First-principles data

Calculations on a nearest-neighbor V_O–F_O pair in theta-alumina (charge 0, spin 1/2, on the O site with 3 Al at a mean 1.83 Å and the O site with 3 Al at a mean 1.79 Å, about C1 symmetry, nucleus: Al with 5 O at 1.88 to 2.04 Å, 2.84 Å from the atom with the most spin) with HSE06 hybrid DFT (remark: the isotropic part lacks core polarization) yield an isotropic ²⁷Al hyperfine coupling a of 575 MHz and an axial ²⁷Al hyperfine coupling b (A∥ = a + 2b) of 21.0 MHz. Calculations on Li on Al's site next to a vacancy of N in wurtzite AlN (space group P63mc) (charge +2, spin 1/2, about Cs symmetry, nucleus: Al with 4 N at 1.87 to 1.88 Å, 1.88 Å from the atom with the most spin) with DD-PBE0 on HSE06 geometries (remark: the isotropic part lacks core polarization) yield an isotropic ²⁷Al hyperfine coupling a of -28.2 MHz and an axial ²⁷Al hyperfine coupling b (A∥ = a + 2b) of 1.33 MHz.